Simulation summary

Compound & Symmetry & Case & Functional & Remark & Result & observed \\
\hline
GaB2P3 & Cmc21 & +2.4% biaxial strain in the (100) plane & GGA-PBE & - & strain energy 15.71 meV atom⁻¹; mean biaxial stress (tension positive) 7.035 GPa & - \\
Hg4SnGeSe8 & C2 & +2.4% uniaxial strain along [010] & GGA-PBE & - & atomic volume 29.5 Å^3/atom & - \\
Li2AgHF2 & P-3m1 & (0001) biaxial strain, ε = -3% & PET-MAD-S 1.6 (machine-learned potential) & - & atomic volume 9.6 Å^3/atom & - \\
SnGeO4 & I41md & +3% biaxial strain in the (001) plane & GGA-PBEsol & - & a-axis length 6.723 Å; length of lattice vector c 6.004 Å; ρ_calc 6.250 g/cm³; mean nearest-neighbour (NN) spacing 1.915 Å; min. Sn–1NN distance 2.046 Å; maximum first-shell bond length around tin 2.094 Å & - \\
MgAu4Sn & F-43m & - & SevenNet-0 (machine-learned potential) & - & formation energy per atom -0.19 eV per atom & - \\
cubic SrTiO3 & Pm-3m & at 8 GPa & GGA-PBE & - & theoretical lowest direct bandgap 2.230 eV & SrTiO3 (cubic perovskite, Pm-3m) at ambient pressure: smallest direct gap = 3.75 eV \\
spinel Co3S4 & - & (001) biaxial strain, ε = +1.5% & GGA-PBEsol & - & ρ_calc 5.221 g/cm³; mean nearest-neighbour (NN) spacing 2.139 Å; min. Co–1NN distance 2.104 Å; maximum first-shell bond length around cobalt 2.240 Å; strain component in the direction normal to (001) -1.578 % & unstrained Co3S4 (linneite, cubic, Fd-3m): density = 4.86 g/cm³ \\
Ca2PbSnO6 & P4/mmm & - & MACE-MPA-0 (machine-learned potential) & - & formation energy per atom -1.91 eV per atom & - \\
MgMn6Sn6 & P6/mmm & spins alternating (10-11) planes & r²SCAN & - & total magnetic moment per atom 0.00 μB per atom & - \\
KNbCl6 & F-43m & (001) biaxial strain, ε = +2.4% & LDA & - & lowest optical-branch frequency at the BZ center (negative for an imaginary mode) -37.16 1/cm & - \\
Cr2WMoN4 & P3m1 & - & GGA-PBEsol & doubtful & atomic volume 8.9 Å^3/atom & - \\
IrCoAl2 & P4/mmm & +1.6% strain applied along the [100] axis & GGA-PBE & - & total magnetic moment per atom 0.06 μB per atom & - \\